{"formula": "InSn2SbO8", "sg": "C2/c", "xc": "r²SCAN", "orientation-averaged dn/dp [10⁻³ per GPa]": -5.05, "maximum stress-optic constant C [per TPa]": 5.65, "highest AO figure of merit for longitudinal acoustic waves [10⁻¹⁵ s³/kg]": 4.70, "maximum Brillouin figure of merit n⁷p²/(ρv) [10⁻⁹ m² s/kg]": 152.8}